Simulation summary

crystal	system	functional	remark	result
clean (110) surface of tungsten	reaction [C8H20NSi]* + Hf(NMe2)4 → NMe2* + [C8H20NSi]Hf(NMe2)3* (Hf(NMe2)4 = tetrakis(dimethylamido)hafnium) at a full inhibitor layer of butyl(dimethylamino)dimethylsilane (bound by SiMe2(nBu)(NMe2) → SiC8H20N* + ½ H2; 2.0 per nm²), 1.48 nm² cell, gas at 10 Pa	transition-state theory on optB88-vdW//r2SCAN+rVV10	not checked against measurements; from a constrained structure, not a true saddle; with estimated vibrations	log10 of the rate constant of the reaction from the adsorbed state in s⁻¹ (250 °C) -20.8
amorphous multicomponent oxide with In, Ga and Zn cations in a mole ratio of 2:1:1	O atom (bonded to 3 In; 3.07 Å from the defect) at an O vacancy holding two H (charge 0; as two H on metals; the missing O was bonded to 4 In; nearest metals In at 1.9 Å, In at 2.4 Å, In at 2.6 Å, In at 3.5 Å and In at 3.6 Å)	r²SCAN	such values missed their lab check; a learned potential made the glass; includes a lasting rearrangement of the glass	quadrupole coupling C_Q of ¹⁷O 4.37 MHz; field-gradient asymmetry η 0.47
model SiOCH: methylated a-SiO2, 2.8 Si-CH3 nm⁻², 1.4 OH nm⁻²	reaction O-H* + MoOCl4 → O-MoCl4(OH)*, 1.45 nm² cell, gas at 10 Pa	transition-state theory on ωB97M-V//r2SCAN+rVV10	r2SCAN+rVV10 missed its lab check on sticking probabilities; one patch of a glass that a learned potential made; the product can fall back, so it assumes a further step that takes 1 s; the slab may have a lower form; with estimated vibrations	log10 of the net rate per site in s⁻¹, ignoring competing reactions (150 °C) -17.1; log10 of the net rate per site in s⁻¹, ignoring competing reactions (250 °C) -16.5; log10 of the net rate per site in s⁻¹, ignoring competing reactions (350 °C) -16.1; log10 of the net rate per site in s⁻¹, ignoring competing reactions (450 °C) -15.8
amorphous In-Ga-Zn oxide (In:Ga:Zn = 1:1:2)	Zn atom (bonded to 4 O at 1.86 to 2.06 Å), defect-free, quenched sample 6	r²SCAN	such values missed their lab check; a learned potential made the glass	quadrupole coupling C_Q of ⁶⁷Zn -26.5 MHz; field-gradient asymmetry η 0.13